DFT results

Calculations on a substitutional Mn impurity at the Cu site (MnCu) in stannite-type SnHgCu2Se4 (sublattice concentration 1/8) with r²SCAN yield a lattice constant a of 5.912 Å, a lattice constant c of 11.53 Å, a mean distance from the doped site to its 4 nearest neighbours of 2.537 Å and a change in volume per atom of 2.002 %.
Calculations on a neutral Cr self-interstitial (Cr(i)) in Cr4InAuS8 [F-43m] (28-atom simulation cell) with r2SCAN-L (remark: doubtful: the moment doesn't fit the electron count, so bands are partly filled on this k-mesh) yield a net spin moment of the cell of 28.66 μB and a largest spin moment on one atom of 3.681 μB.
Calculations on a neutral S-site vacancy (v(S)) (site 2 of 4) in VW3S4Se4 [P3m1] (36 atoms per supercell, pure elements as reference) with r2SCAN+D3(BJ) yield a formation energy of 1.92 eV.
With r²SCAN, we obtain for Ni4ZrHf2As4 [I-42m] a volume of 17.2 Å³ per atom.
Calculations on PbK2SSe [P21/m] with PBEsol (remark: without LO-TO splitting) yield a highest zone-center phonon of 287 cm⁻¹.
Calculations on a substitutional Br impurity at the Te site (BrTe) (site 2 of 2) in ScTe [P63/mmc] (sublattice concentration 1/16) with r²SCAN yield a density of states within about 0.4 eV of the Fermi level of 0.694 states/eV per atom.
Calculations on a cubic Zr2C(001) slab (9.3 Å thick film) with vdW-DF3-opt1 yield a work function of 3.70 eV.
Calculations on a neutral Au vacancy in Ti4AuC2Sb [P-6m2] (32-atom cell) with HSE06 yield a density of states within about 0.4 eV of the Fermi level of 0.453 states/eV per atom.
Calculations on an AlZn3Ca2(10-10) slab [P63/mmc] (14.5 Å thick film) with TM (remark: doubtful) yield a density of states within about 0.2 eV of the Fermi level of 0.374 states/eV per atom.
With LDA, we obtain for a neutral Al vacancy (site 3 of 3) in RuCo2Ni3Al6 [I4mm] (24-atom cell, from the pure elements) (remark: doubtful: it includes the strain energy of another functional's geometry) a formation energy of 3.33 eV.
With PBEsol, we obtain for neutral antisite Ti on the Ni sublattice (TiNi) in Ni2MoTi3 [P4/mmm] (24 atoms per supercell, pure elements as reference) a formation energy of 1.13 eV.
Calculations on a substitutional Si impurity at the Ge site (SiGe) in Ni2La2GeAs [P-6m2] (sublattice concentration 1/4) with PBEsol yield a density of states within about 0.4 eV of the Fermi level of 0.717 states/eV per atom.
Calculations on Ti2MoSeTe5 [Cm] with HSE12 yield a calculated band gap of 0.00 eV.
With r2SCAN+rVV10, we obtain for Si substituting for P in In4PAs3 [Pm] (1 in 4) (remark: doubtful: it includes the strain energy of another functional's geometry) a substitution energy of 1.71 eV.
Calculations on an Al3ZnTi2(100) slab [Cmmm] (7.7 Å thick film) with r²SCAN yield a surface energy of 1.95 J/m².
Calculations on the (10-10) surface of Mg2Pd3Sb [P-3m1] (3.9 Å film) with LDA yield a density of states within about 0.2 eV of the Fermi level of 0.528 states/eV per atom.
Calculations on a substitutional Sr impurity at the Ti site (SrTi) (next to 10 Pd and 4 Ti) in Pd5Ti3 [P4/mmm] (sublattice concentration 1/12) with r²SCAN yield a substitution energy of 2.38 eV.
Calculations on neutral antisite Ga on the P sublattice (GaP) (site 2 of 2) in Ga4NP2As [Pm] (32 atoms per supercell, pure elements as reference) with r2SCAN+D3(BJ)-ATM yield a formation energy of 2.55 eV.
Calculations on Co3MoSi2Ge2 [P1] with WC (remark: doubtful: it includes the strain energy of another functional's geometry) yield a formation energy of -0.28 eV per atom.
With rVV10, we obtain for NbW4S8Se2 [Cm] a bulk modulus of 57 GPa.
Calculations on an InCuAg3(100) slab [Pnma] (3.5 Å thick film) with LDA yield a density of states within about 0.2 eV of the Fermi level of 0.468 states/eV per atom.
With PBEsol, we obtain for a PbFCl-type BaFI(100) slab (11.5 Å thick film) a mean distance to the nearest neighbour of 2.886 Å, a distance between the film's outermost nuclei of 9.656 Å and a shortest distance between two atoms of 2.532 Å.
Calculations on a substitutional Ge impurity at the P site (GeP) (site 2 of 2) in B2PSb [R3m] (sublattice concentration 1/18) with r²SCAN yield a lattice constant a of 3.473 Å, a lattice constant c of 34.17 Å, a mean distance from the doped site to its 4 nearest neighbours of 2.138 Å and a change in volume per atom of 0.224 %.
Calculations on a Cu3Ag2Co(11-20) slab [P-3m1] (8.0 Å thick film) with HSE12s yield a calculated band gap of 0.00 eV.
With PBEsol, we obtain for a substitutional Se impurity at the O site (SeO) in SnZrBa2O6 [Fm-3m] (sublattice concentration 1/24) a substitution energy of 5.39 eV.
Calculations on the (010) surface of V3Mo [Cmcm] (16.8 Å film) with r²SCAN yield a mean distance to the nearest neighbour of 2.523 Å, a distance between the film's outermost nuclei of 14.81 Å and a shortest distance between two atoms of 2.453 Å.
With HISS, we obtain for a substitutional Sb impurity at the Ge site (SbGe) (site 3 of 5) in Ge5Si2C [Pm] (sublattice concentration 1/20) a density of states within about 0.4 eV of the Fermi level of 0.059 states/eV per atom.
With r2SCAN+rVV10+SOC, we obtain for a TaCs2F2Br4(110) slab [C2/m] (12.2 Å thick film) a density of states within about 0.2 eV of the Fermi level of 0.535 states/eV per atom.
Calculations on a Ga2NiV(110) slab [P4/mmm] (7.7 Å thick film) with r²SCAN yield a surface energy of 1.60 J/m².
Calculations on a neutral P-site vacancy (VP) in ordered In0.5Al0.5P0.5As0.5 [I212121] (32-atom simulation cell) with PBEsol yield a calculated gap between filled and empty levels of 0.000 eV.
Calculations on Ni2Cu3In5 [Cm] with r²SCAN yield a formation energy of -0.10 eV per atom.
With HSE06, we obtain for an AlPd2LaMg(100) slab [P4/nmm] (8.5 Å thick film) a calculated band gap of 0.00 eV.